{"formula": "Cl substituting for Co at the coincidence interface of Si-terminated CoSi2(111) with Ru(0001)", "case": "1 solute per 0.86 nm², 7:13 surface unit cell match, twist angle 5.2°, Ru strain 2% and 2%", "xc": "RPBE", "remark": "not checked against measurements; an idealized interface, with no sites tried inside the Ru", "segregation energy from a substitutional site in bulk CoSi2 (negative if bound) (most stable site) [eV]": -1.01}